DFT results

When the Ti-Ta-Nb compound TiTa2Nb [P4/mmm, no. 123] is calculated with r²SCAN, the small-sphere absorption in water over the 400–700 nm range is 18 μm²/μm³ and the small-sphere absorption in water over the 700–1350 nm range is 3.2 μm²/μm³. We ran r²SCAN on Cu3Ga [I4/mmm] and found that its small-sphere absorption in water over the 400–700 nm range is 24 μm²/μm³ and its small-sphere absorption in water over the 700–1350 nm range is 1.6 μm²/μm³. We ran r²SCAN on the Co-Pd compound CoPd7 [I4/mmm, no. 139] and found that its small-sphere absorption in water over the 400–700 nm range is 14 μm²/μm³ and its small-sphere absorption in water over the 700–1350 nm range is 2.9 μm²/μm³. When La2ZnGe3 (lanthanum zinc germanide) [Fmmm, no. 69] is calculated with r²SCAN, the small-sphere absorption in water over the 400–700 nm range is 17 μm²/μm³ and the small-sphere absorption in water over the 700–1350 nm range is 5.7 μm²/μm³. When CoZn4 [I4/m] is calculated with r²SCAN, the small-sphere absorption in water over the 400–700 nm range is 9.8 μm²/μm³ and the small-sphere absorption in water over the 700–1350 nm range is 3.9 μm²/μm³. We ran r²SCAN on the Ce-Mg-Ni compound CeMgNi4 [F-43m, no. 216] and found that its small-sphere absorption in water over the 400–700 nm range is 15 μm²/μm³ and its small-sphere absorption in water over the 700–1350 nm range is 3.6 μm²/μm³. We ran r²SCAN on Ti4Zn2O (titanium zinc oxide) [Fd-3m, no. 227] and found that its small-sphere absorption in water over the 400–700 nm range is 13 μm²/μm³ and its small-sphere absorption in water over the 700–1350 nm range is 4.7 μm²/μm³. When the La-Ga compound LaGa5 [I4/mmm, no. 139] is calculated with r²SCAN, the small-sphere absorption in water over the 400–700 nm range is 11 μm²/μm³ and the small-sphere absorption in water over the 700–1350 nm range is 3.2 μm²/μm³.